DFT results

crystal  case  theory  remark  ΔE of reaction with adsorbates at infinite separation [eV]
the reaction RuCl2(CO)2* → RuCl2(CO)* + CO* on Ru(0001) precovered with 5.9 N per nm²  1.02 nm² cell  r2SCAN+rVV10//rev-vdW-DF2  this method puts whole depositions too far uphill; the layer rearranges into a higher form than its reference, and a lower one may exist  -0.25